First-principles data

compound, space group, method, result
SrCu2(TeO3)2Cl2, P2_1, r2SCAN meta-GGA, effective valence band density of states (300 K) 2.8e+20 cm⁻³; spacing between the uppermost valence band and the next one of like spin 0.05 eV; absolute VBM↑–VBM↓ separation 0.14 eV
ZrNbAl6, P4/mmm, r2SCAN meta-GGA, ε_2 at 0.5 eV excluding the intraband (Drude) term 32; ε_2 at 0.75 eV excluding the intraband (Drude) term 24; ε_2 at 1 eV excluding the intraband (Drude) term 18; ε_2 at 1.25 eV excluding the intraband (Drude) term 15; ε_2 at 1.5 eV excluding the intraband (Drude) term 21; ε_2 at 2 eV excluding the intraband (Drude) term 21
Sc2MnPtC, P4/mmm, r2SCAN meta-GGA, total magnetic moment per atom 0.00 μB/atom
HgNpSnBr6, P312, r²SCAN+rVV10 shifted to the HSE06 gap, ordinary refractive index at 589 nm 2.22; RI at 589 nm (along c) 2.05